With r2SCAN+rVV10, we obtain for C28H18N4O2 [P-1, No. 2] an average QTAIM atomic volume of C of 10.2 Å^3, an average QTAIM atomic volume of H of 6.3 Å^3, an average QTAIM atomic volume of O of 14.3 Å^3 and an average QTAIM atomic volume of N of 22.3 Å^3. Calculations on NaO7Rb2U2 [Cmcm, No. 63] with r2SCAN+U yield a valence-band separation Ev1 − Ev2 within the VBM spin channel of 0.00 eV and an absolute VBM↑–VBM↓ separation of 0.97 eV.